Crystal, System, Method, Remark, Complexation free energy at 25 °C (reactant complex minus separated reactants) [kJ mol⁻¹], Gibbs free energy change for forming the intermediate adduct from the separated reactants at 25 °C [kJ mol⁻¹], Gibbs free energy of the product complex relative to the separated reactants at 25 °C [kJ mol⁻¹]
water attack on cluster-modeled SiGe (GeH2(SiH3)-OH) with Ge-O bond rupture in aqueous solution, "associative pathway in pure water, 3 extra explicit H2O", r2SCAN-D4/SMD//B3LYP-D4, this method missed its lab check, 11.6, 90.7, 10.2